At the MACE-MPA-0+D3(BJ) (machine-learned potential) level, a Se dopant on a S site (SeS) (site 1 of 4) in orthorhombic Mo3 S8 W1 (space group Pmm2, No. 25) (1 in 16) shows a substitution energy of 0.53 eV.

At the MACE-MPA-0+D3(BJ) (machine-learned potential) level, Ge substituting for N in Ga2Al2NP3 (space group C2) (1 in 4) shows a substitution energy of 2.58 eV.

At the DFT (PBEsol) level, a Co dopant on a Cu site (CoCu) in CuAu-ordered copper indium disulfide (space group P-4m2, No. 115) (1 in 8) shows a substitution energy of 0.98 eV.

At the MACE-MPA-0 (machine-learned potential) level, Sn substituting for Si in diamond cubic Si (space group Fd-3m) (1 in 54) shows a substitution energy of 0.64 eV.

According to DFT (PBE), a P dopant on a S site (PS) (site 2 of 3) in trigonal Nb1 S3 Te1 W1 (space group P3m1, No. 156) (1 in 12) (remark: doubtful: it includes the strain energy of another functional's geometry) has a substitution energy of 1.39 eV.

At the PET-OMat-S (machine-learned potential) level, Se substituting for C in Hf4C3N (space group Pm-3m) (1 in 12) shows a substitution energy of 2.32 eV.

At the DFT-LDA level, Ti substituting for Zr in monoclinic ZrO2 (space group P21/c) (1 in 8) (remark: doubtful: it includes the strain energy of another functional's geometry) shows a substitution energy of 1.62 eV.

According to revPBE, a N dopant on an O site (NO) (site 2 of 3) in monoclinic O6 Si2 Sn1 (space group C2, No. 5) (1 in 24) (remark: doubtful: it includes the strain energy of another functional's geometry) has a substitution energy of 4.91 eV.

According to SevenNet-0 (machine-learned potential), a Cl dopant on a F site (ClF) in tetragonal potassium tetrafluoroaurate(III) (space group I4/mcm, No. 140) (1 in 16) has a substitution energy of 1.41 eV.

At the r2SCAN meta-GGA level, a Mo dopant on a Ti site (MoTi) in C54 titanium disilicide (space group Fddd, No. 70) (1 in 12) (remark: doubtful: it includes the strain energy of another functional's geometry) shows a substitution energy of 0.18 eV.

At the PET-OMat-S (machine-learned potential) level, a vanadium dopant on a Sn site (next to 6 Se) in a sheet of S1 Se3 Sn2 (1 in 12) shows a substitution energy of -0.55 eV.

At the DFT (PBEsol) level, Nb substituting for Mo in gamma-MoC (space group P-6m2) (1 in 18) shows a substitution energy of 0.00 eV.

At the DFT (PBE) level, a Ti dopant on a Mn site (TiMn) in AlB2-type manganese diboride (1 in 8) shows a substitution energy of -1.63 eV.

According to DFT (PBEsol), a Zr dopant on a Ti site (ZrTi) in orthorhombic titanium monosilicide (space group Cmmm, No. 65) (1 in 16) has a substitution energy of 0.18 eV.

At the vdW-DF level, a Cu dopant on a Mg site (CuMg) in cubic Mg3 O4 Zn1 (space group Pm-3m, No. 221) (1 in 12) (remark: doubtful: it includes the strain energy of another functional's geometry) shows a substitution energy of 5.22 eV.

At the PET-MAD-S 1.6 (machine-learned potential) level, a Ga dopant on an Al site (GaAl) (site 4 of 5) in trigonal Al10 Mo1 W1 (space group P312, No. 149) (1 in 30) shows a substitution energy of 0.41 eV.

According to DFT (PBEsol), an As dopant on a S site (AsS) (next to 1 Cd and 3 Mg) in rhombohedral Cd1 Mg1 S2 (space group R3m, No. 160) (1 in 14) has a substitution energy of 3.25 eV.

At the DFT (PBE) level, an O dopant on a N site (ON) (site 1 of 2) in β-trisilicon tetranitride (1 in 16) (remark: doubtful: it includes the strain energy of another functional's geometry) shows a substitution energy of 1.15 eV.

According to PET-OMAD-S (machine-learned potential), a Ga dopant on a Ge site (GaGe) (4-fold site) in orthorhombic Ge3 N8 Sn3 (space group Imm2, No. 44) (1 in 6) has a substitution energy of -0.07 eV.

According to MACE-MPA-0 (machine-learned potential), an O dopant on a N site (ON) (site 1 of 2) in orthorhombic magnesium silicon nitride (1 in 16) has a substitution energy of -2.13 eV.

According to MACE-MPA-0 (machine-learned potential), a Ga dopant on a Cd site (GaCd) in defect chalcopyrite cadmium indium telluride (1 in 5) has a substitution energy of 0.43 eV.

According to r2SCAN+D3(BJ), an Al dopant on a vanadium site (Al_V) in hexagonal Mo1 S4 V1 (space group P-6m2, No. 187) (1 in 4) has a substitution energy of 2.35 eV.

At the PET-OMat-S (machine-learned potential) level, a Mo dopant on a Ta site (MoTa) (site 2 of 2) in monoclinic Nb2 Ta3 (space group C2/m, No. 12) (1 in 15) shows a substitution energy of -0.21 eV.

At the WC level, Cd substituting for In (site 2 of 5) in In5AlP6 (space group Pm) (1 in 10) (remark: doubtful: it includes the strain energy of another functional's geometry) shows a substitution energy of 0.97 eV.

According to r2SCAN meta-GGA, As substituting for Ge in Ta6SnGe (space group Pm-3) (1 in 4) (remark: doubtful: it includes the strain energy of another functional's geometry) has a substitution energy of -0.13 eV.

According to PET-OMat-S (machine-learned potential), an In dopant on a Zr site (InZr) in tetragonal Nb1 O4 Zr1 (space group P-4m2, No. 115) (1 in 4) has a substitution energy of 4.30 eV.

According to DFT (PBEsol), Cu substituting for Ge (site 4 of 6) in Ge6STe5 (space group P1) (1 in 12) has a substitution energy of 0.49 eV.

According to SevenNet-0 (machine-learned potential), an Ag dopant on an In site (AgIn) in L21 LuCu2In (1 in 8) has a substitution energy of 0.74 eV.

At the SevenNet-l3i5 (machine-learned potential) level, an Ag dopant on a Mn site (AgMn) (next to 4 Fe and 4 Mn) in tetragonal Co2 Fe3 Mn3 (space group P-4m2, No. 115) (1 in 12) shows a substitution energy of 1.72 eV.

At the MACE-MPA-0 (machine-learned potential) level, a Hf dopant on a Nb site (HfNb) in tetragonal niobium monoarsenide (space group I4_1md, No. 109) (1 in 18) shows a substitution energy of -0.49 eV.

According to DFT (PBEsol), a Hg dopant on a P site (HgP) in a sheet of Mg1 P2 S6 Sn1 (1 in 6) (remark: doubtful) has a substitution energy of 2.36 eV.

According to PET-MAD-S 1.6 (machine-learned potential), Sb substituting for Ge (next to 1 Si and 3 Sn) in Sn2SiGe3 (space group P3m1) (1 in 12) has a substitution energy of 0.42 eV.